First-principles data

formula  case  functional  remark  result
the aqueous reaction Br2 + SiF2(SiH3)2 → SiF2Br(SiH3) + SiH3Br  undissociated molecules at 1 mol/L in pure water, no explicit solvent  ωB97M-V/SMD//B3LYP-D4  checked against only a few measurements  Gibbs free energy change for the reaction at 25 °C -298.1 kJ/mol; reaction electronic energy -299.4 kJ/mol
amorphous TiO2 surface bearing 4.1 OH groups per nm²  reaction O-H* + HfCl4 → O-HfCl3* + HCl at a full inhibitor layer of butanethiol (bound by BuSH + OH* → C4H9S* + H2O; 2.7 per nm²), cell footprint 1.46 nm²  rev-vdW-DF2//r2SCAN+rVV10  not checked against measurements; an unconfirmed saddle; one patch of a glass that a learned potential made  energy of the transition state with respect to the separated reactants -0.79 eV; transition-state energy relative to the adsorbed state 0.88 eV; transition-state energy difference between the inhibited and uninhibited surfaces (inhibited − uninhibited, each at its best site) 0.39 eV
Te_int inside the layer in free-standing GaTe monolayer  -  r2SCAN+rVV10  the same atoms are lower as another defect; not checked against measurements  binding energy of the free neutral atom to the sheet (positive if bound) 1.05 eV
gaseous Se2  name: diselenium  binary-encounter-Bethe (BEB) theory on Hartree-Fock orbitals with an ωB97M-V threshold  not checked against measurements  electron-impact ionisation rate coefficient for Maxwellian electrons at kT = 2 eV 5.5e-16 m³/s; electron-impact ionisation rate coefficient for Maxwellian electrons at kT = 3 eV 3.6e-15 m³/s; electron-impact ionisation rate coefficient for Maxwellian electrons at kT = 5 eV 1.9e-14 m³/s; electron-impact ionisation rate coefficient for Maxwellian electrons at kT = 10 eV 7.9e-14 m³/s